First-principles data

## W5B2C3 (P-6m2)
DFT-r2SCAN results
bulk modulus B0: 358 GPa

## monoclinic Cu2MgTiO4 (copper magnesium titanium oxide) (C2/m)
DFT-r2SCAN results
net magnetization: 0.00 μ_B/atom